Crystal	Symmetry	Method	Result
GdRu2B2	Fddd	r²SCAN	B 2p orbital occupancy per atom 2.3; normalized first moment of the occupied B 2p projected density of states about E_F -3.27 eV
La3Se2S	P-3m1, no. 164	r2SCAN+rVV10	La 5d orbital occupancy per atom 2.1; La 4f orbital occupancy per atom 0.2; normalized first moment of the occupied La 4f projected density of states about E_F -2.31 eV; Se 4p orbital occupancy per atom 4.4; normalized first moment of the occupied Se 4p projected density of states about E_F -4.43 eV; S 3p orbital occupancy per atom 4.5
Y4Ga2O9	Pbcn, no. 60	r²SCAN	O 2p orbital occupancy per atom 5.0; barycentre of the filled part of the O 2p band referenced to the valence band edge E_v -1.67 eV
SrLa4Si3O13	P63	r²SCAN	La 5d orbital occupancy per atom 1.1; barycentre of the filled part of the La 5d band referenced to the valence band edge E_v -2.46 eV; La 4f orbital occupancy per atom 0.2; barycentre of the filled part of the La 4f band referenced to the valence band edge E_v -1.50 eV; Si 3p orbital occupancy per atom 0.9; barycentre of the filled part of the Si 3p band referenced to the valence band edge E_v -3.78 eV
Sr2EuSbO6	P21/c, no. 14	r²SCAN	Eu 5d orbital occupancy per atom 1.3; barycentre of the filled part of the Eu 5d band referenced to the valence band edge E_v -2.88 eV; Eu 4f orbital occupancy per atom 6.2; barycentre of the filled part of the Eu 4f band referenced to the valence band edge E_v -0.95 eV; Sb 5s orbital occupancy per atom 0.7; barycentre of the filled part of the Sb 5s band referenced to the valence band edge E_v -7.73 eV
SrNbGe3	P63/mmc	r²SCAN	Nb 4d orbital occupancy per atom 4.4; normalized first moment of the occupied Nb 4d projected density of states about E_F -2.35 eV; Ge 4s orbital occupancy per atom 1.4; normalized first moment of the occupied Ge 4s projected density of states about E_F -8.65 eV; Ge 4p orbital occupancy per atom 3.0; normalized first moment of the occupied Ge 4p projected density of states about E_F -2.76 eV
Mg3Cu2Zn	P4/mmm, no. 123	r²SCAN	Cu 3d orbital occupancy per atom 9.9; normalized first moment of the occupied Cu 3d projected density of states about E_F -3.23 eV; Zn 3d orbital occupancy per atom 10; normalized first moment of the occupied Zn 3d projected density of states about E_F -7.73 eV
Ce2ScB6C3	P6/mmm, no. 191	r²SCAN	Ce 5d orbital occupancy per atom 2.0; normalized first moment of the occupied Ce 5d projected density of states about E_F -4.03 eV; Ce 4f orbital occupancy per atom 1.0; normalized first moment of the occupied Ce 4f projected density of states about E_F -0.96 eV; Sc 3d orbital occupancy per atom 1.7; normalized first moment of the occupied Sc 3d projected density of states about E_F -2.95 eV